{"compound": "grattarolaite (Fe3PO7)", "space_group": "R3m", "method": "DFT (r2SCAN)", "remark": "not the ground state", "net magnetic moment μ [μ_B/atom]": 1.36}
{"compound": "Co2Pt5Ni5", "space_group": "C2/m", "method": "EAM (force field)", "V/N [Å3/atom]": 12.3}
{"compound": "monoclinic ZrPt2S4Te2", "space_group": "C2/m, No. 12", "method": "rev-vdW-DF2", "E_f [eV atom⁻¹]": -0.62}
{"compound": "tetragonal Si5C3", "space_group": "P-4m2, No. 115", "system": "under an applied pressure of 6 GPa", "method": "DFT-PBEsol", "theoretical energy band gap [eV]": 0.00}
{"compound": "hexagonal Cs3Cl2Br", "space_group": "P-6m2, No. 187", "system": "under uniaxial strain of +1.6% in the [0001] direction, other dimensions fixed", "method": "HSE06@PBE", "theoretical energy band gap [eV]": 5.61}
{"compound": "orthorhombic lithium cyanide", "space_group": "Pnma, No. 62", "system": "+2.4% shear, axes [001] and [010]", "method": "HSE06+BSE", "electron–hole binding energy of the lowest direct excitonic state [eV]": 3.438, "E_opt (first bright exciton) [eV]": 3.963, "BSE refractive index at 589 nm": 1.516}
{"compound": "trigonal InGa7Te2Se6", "space_group": "P3m1, No. 156", "system": "+2.4% isotropic strain within the (0001) plane", "method": "r2SCAN+D3(BJ)", "V/N [Å3/atom]": 27.4}
{"compound": "HfZrMo4O16", "space_group": "C2", "system": "-1% biaxial strain in the (001) plane", "method": "hybrid DFT (HSE06)", "strong-absorption edge at α = 10 × 10⁴ cm⁻¹ [eV]": 4.718, "power reflection coefficient at 589 nm [%]": 14.79, "n(589 nm)": 2.250, "optical extinction coefficient at a wavelength of 589 nm": 0.000, "n(193 nm)": 2.451, "optical extinction coefficient at a wavelength of 193 nm": 1.545}